Crystal & Space group & Case & Theory & Density of states within about 0.2 eV of the Fermi level [states/eV per atom] \\
\hline
rhombohedral La2PtPd(11-20) surface & R-3m, rhombohedral & 8.4 Å thick layer & HSE06 & 0.550 \\